First-principles data

Task: estimate the r2SCAN result for a (01-12)-oriented surface of Ge3SiO (P3) (remark: may be polar).
Answer: surface energy 1.25 J/m²

Measurements on SiO2 (phase not stated) find a mean surface energy of 0.287 J/m² (surface free energy in vacuo).
Task: estimate the r2SCAN result for a (001)-oriented surface of silica (SiO2) (P212121).
Answer: surface energy 2.10 J/m²

Task: estimate the r2SCAN+rVV10 result for a (010)-oriented surface of Cs2MgTiO4 (Pca21).
Answer: surface energy 0.78 J/m²

Q: What does r2SCAN+rVV10 give for a (100)-oriented surface of RhPdAuIn2 (Cmmm)?
A: The surface energy is 1.38 J/m².

Q: What does r2SCAN+U give for a (100)-oriented surface of orthorhombic LuFeO3 (Pnma)?
A: The surface energy is 1.44 J/m².

Task: estimate the r2SCAN result for a (101)-oriented surface of stannite Cu2HgSnSe4.
Answer: surface energy 0.37 J/m²

Q: What does r2SCAN+rVV10 give for a (10-11)-oriented surface of IrAsSe (R-3) (remark: may be polar)?
A: The surface energy is 1.86 J/m².

Q: What does r2SCAN give for a (041)-oriented surface of Ni2IrGa3 (Cmmm) (NM calculation)?
A: The surface energy is 1.63 J/m².

Task: estimate the r2SCAN+rVV10 result for a (221)-oriented surface of Ag2CdGeTeSe3 (Cm).
Answer: surface energy 0.43 J/m²

Task: estimate the r2SCAN+rVV10 result for a (10-13)-oriented surface of lead bromide (PbBr2) (P-3m1) (remark: perhaps lowered by a distortion).
Answer: surface energy 0.18 J/m²

Task: estimate the r2SCAN result for a (111)-oriented surface of antiperovskite Ba3PbN.
Answer: surface energy 0.25 J/m²

Task: estimate the r2SCAN result for a (001)-oriented surface of KIr2As2 (I4/mmm).
Answer: surface energy 0.34 J/m²

Task: estimate the r2SCAN+rVV10 result for a (102)-oriented surface of In2BiP (I-42d).
Answer: surface energy 0.58 J/m²

Q: What does r2SCAN+U give for the (311) surface of Hf2TiO6 (C2/c)?
A: The surface energy is 1.18 J/m².

Q: What does r2SCAN+rVV10 give for the (012) surface of Ba2PdH4 (P1)?
A: The surface energy is 0.65 J/m².

Q: What does PBEsol give for a (311)-oriented surface of Pd6Ga2B (Fm-3m)?
A: The surface energy is 1.53 J/m².

Task: estimate the r2SCAN result for a (010)-oriented surface of NiGa2 (Pmm2) (NM calculation).
Answer: surface energy 1.24 J/m²

Task: estimate the r2SCAN result for a (211)-oriented surface of cubic barium stannate (Pm-3m).
Answer: surface energy 1.40 J/m²

Q: What does PBEsol give for a (210)-oriented surface of MgAuIn (F-43m)?
A: The surface energy is 0.93 J/m².

Task: estimate the r2SCAN result for the (001) surface of CaCu2SiS4 (I-42m) (remark: may be polar).
Answer: surface energy 1.05 J/m²

Q: What does r2SCAN give for a (110)-oriented surface of LiWIn26P26 (F-43m)?
A: The surface energy is 0.70 J/m².

Task: estimate the r2SCAN result for a (211)-oriented surface of Fe3Pt (Pm-3n).
Answer: surface energy 2.29 J/m²

Q: What does r2SCAN+rVV10 give for a (21-30)-oriented surface of B4 magnesium selenide?
A: The surface energy is 0.61 J/m².

Q: What does r2SCAN give for a (02-21)-oriented surface of PdPtIn2 (P-3m1)?
A: The surface energy is 1.05 J/m².